First-principles data

Q: What does transition-state theory on optB88-vdW//r²SCAN+rVV10 (no better than guessing on published processes) give for the initial uptake of Ge2H6 with no inhibitor on bare Si(100), with buckled dimers (p(2×2)) versus amorphous Si2N2O with 1.7 NH2, 3.4 OH and 3.4 NH per nm² (precursor pressure of 10 Pa) (remark: r2SCAN+rVV10 missed its lab check on sticking probabilities; first steps on ideal surfaces, not a film's selectivity; one patch of a glass that a learned potential made; the slab has a lower form; this approach missed its lab check on selectivity; uptake on Si2N2O is rough)?
A: The common logarithm of the uptake rate on bare Si normalized to that on Si2N2O at 400 °C is 12.6 and the common logarithm of the uptake rate on bare Si normalized to that on Si2N2O at 500 °C is 11.0.